Computed values

According to r²SCAN, Ba(N3)Br [P21/m] has a mean Bader atomic volume of barium of 25.8 Å3, a mean Bader atomic volume of nitrogen of 14.3 Å3 and a mean Bader atomic volume of bromine of 35.2 Å3.